First-principles data

Crystal & Symmetry & Method & Result \\
\hline
LaCuSe2 & C2/m & PET-OMAD-S (machine-learned potential) & VRH shear modulus G 11.87 GPa; Young's modulus E in the Hill approximation 32.80 GPa; ν (Hill average) 0.381; longitudinal wave velocity of the polycrystalline aggregate 3.214 km s⁻¹; transverse sound velocity vt of the polycrystalline aggregate 1.407 km s⁻¹; θD from the mean sound velocity 161.9 K \\
CsK2LaI6 & R3 & SevenNet-0 (machine-learned potential) & VRH shear modulus G 1.47 GPa; Young's modulus E in the Hill approximation 4.11 GPa; elastic tensor component C11 9.00 GPa; elastic tensor component C12 6.57 GPa; elastic tensor component C13 6.17 GPa; elastic tensor component C33 7.58 GPa \\
CaRhNiGa2 & I-4m2 & SevenNet-l3i5 (machine-learned potential) & VRH shear modulus G 21.58 GPa; Young's modulus E in the Hill approximation 59.71 GPa; elastic tensor component C11 113.4 GPa; elastic tensor component C12 65.66 GPa; elastic tensor component C13 74.73 GPa; elastic tensor component C33 114.3 GPa \\
TiW2Sb & P42/mmc & SevenNet-0 (machine-learned potential) & VRH shear modulus G 56.12 GPa; Young's modulus E in the Hill approximation 155.0 GPa; elastic tensor component C11 396.5 GPa; elastic tensor component C12 142.6 GPa; elastic tensor component C13 142.5 GPa; elastic tensor component C33 322.6 GPa \\
HfSc3Co2 & Fmm2 & SevenNet-0 (machine-learned potential) & VRH shear modulus G 5.27 GPa; Young's modulus E in the Hill approximation 15.45 GPa; ν (Hill average) 0.465; longitudinal wave velocity of the polycrystalline aggregate 3.523 km s⁻¹; transverse sound velocity vt of the polycrystalline aggregate 0.904 km s⁻¹; θD from the mean sound velocity 116.2 K \\
ZrNbC & P-62m & PET-OMat-S (machine-learned potential) & VRH shear modulus G 84.65 GPa; Young's modulus E in the Hill approximation 221.7 GPa; elastic tensor component C11 288.8 GPa; elastic tensor component C12 161.7 GPa; elastic tensor component C13 135.6 GPa; elastic tensor component C33 301.0 GPa \\
Ta3Ag & Pm-3n & PET-OMAD-S (machine-learned potential) & VRH shear modulus G 56.19 GPa; Young's modulus E in the Hill approximation 153.1 GPa; elastic tensor component C11 342.4 GPa; elastic tensor component C12 107.3 GPa; elastic tensor component C44 32.56 GPa; ν (Hill average) 0.363 \\
Mg2SSe & I-42d & DFT (r2SCAN) & VRH shear modulus G 19.59 GPa; Young's modulus E in the Hill approximation 52.58 GPa; elastic tensor component C11 69.90 GPa; elastic tensor component C12 48.30 GPa; elastic tensor component C13 48.32 GPa \\
Cd3InAlS6 & R3m & PET-OMat-S+D3(BJ) (machine-learned potential) & VRH shear modulus G 13.03 GPa; Young's modulus E in the Hill approximation 36.33 GPa; elastic tensor component C11 70.02 GPa; elastic tensor component C12 47.66 GPa; elastic tensor component C13 47.90 GPa; elastic tensor component C33 91.98 GPa \\
RbNaNb2O6 & Pm & MACE-MPA-0 (machine-learned potential) & VRH shear modulus G 49.81 GPa; Young's modulus E in the Hill approximation 123.4 GPa; ν (Hill average) 0.239; longitudinal wave velocity of the polycrystalline aggregate 5.602 km s⁻¹; transverse sound velocity vt of the polycrystalline aggregate 3.282 km s⁻¹; θD from the mean sound velocity 449.4 K \\
CsVOBr2Cl2 & C2 & PET-OMAD-S (machine-learned potential) & VRH shear modulus G 3.34 GPa; Young's modulus E in the Hill approximation 8.76 GPa; maximum zone-centre phonon frequency ω_max of the modelled cell 1037 cm⁻¹; ν (Hill average) 0.312; longitudinal wave velocity of the polycrystalline aggregate 1.861 km s⁻¹; transverse sound velocity vt of the polycrystalline aggregate 0.973 km s⁻¹ \\
HfPdCuIn & F-43m & PET-OMAD-S (machine-learned potential) & VRH shear modulus G 42.29 GPa; Young's modulus E in the Hill approximation 115.1 GPa; elastic tensor component C11 163.9 GPa; elastic tensor component C12 125.2 GPa; elastic tensor component C44 70.85 GPa; ν (Hill average) 0.361 \\
LiScAuTl & F-43m & PET-OMat-S (machine-learned potential) & VRH shear modulus G 34.88 GPa; Young's modulus E in the Hill approximation 90.73 GPa; elastic tensor component C11 94.63 GPa; elastic tensor component C12 66.47 GPa; elastic tensor component C44 62.94 GPa; ν (Hill average) 0.301 \\
LiCd2GaS4 & I-42m & SevenNet-0 (machine-learned potential) & VRH shear modulus G 16.97 GPa; Young's modulus E in the Hill approximation 44.81 GPa; elastic tensor component C11 54.86 GPa; elastic tensor component C12 32.51 GPa; elastic tensor component C13 35.75 GPa; elastic tensor component C33 56.93 GPa \\
K3Sc3Te5Se & Cm & PET-OMat-S (machine-learned potential) & VRH shear modulus G 18.65 GPa; Young's modulus E in the Hill approximation 46.53 GPa; maximum zone-centre phonon frequency ω_max of the modelled cell 234.9 cm⁻¹; energy of mixing ΔE_mix (reference states: KScSe2 and KScTe2, both in space group R-3m) 6.836 meV per atom; ν (Hill average) 0.248; longitudinal wave velocity of the polycrystalline aggregate 3.643 km s⁻¹ \\
GaAl2B2Sb5 & R3m & PET-MAD-S 1.6 (machine-learned potential) & VRH shear modulus G 38.69 GPa; Young's modulus E in the Hill approximation 96.42 GPa; elastic tensor component C11 114.0 GPa; elastic tensor component C12 34.09 GPa; elastic tensor component C13 32.41 GPa; elastic tensor component C33 147.0 GPa \\